DFT results

formula, system, functional, remark, ⁶⁹Ga isotropic hyperfine coupling [MHz], "b(⁶⁹Ga) (axial hf term, A∥ = a + 2b) [MHz]"
monoclinic gallium oxide, "bismuth replacing gallium (Bi_Ga), charge +1, spin 1/2, on the Ga site with 6 O at a mean 2.00 Å, about Cs symmetry, nucleus: Ga with 6 O at 1.91 to 2.12 Å, 3.16 Å from the atom with the most spin, mean of 2 alike", DD-PBE0 on HSE06 geometries, the isotropic part lacks core polarization, -13.6, 0.28
wurtzite gallium nitride, "mercury replacing gallium (Hg_Ga), charge 0, spin 1/2, about Cs symmetry, nucleus: Ga with 4 N at 1.94 to 1.95 Å, 1.95 Å from the atom with the most spin", HSE06 hybrid DFT, the isotropic part lacks core polarization, -79.6, 2.07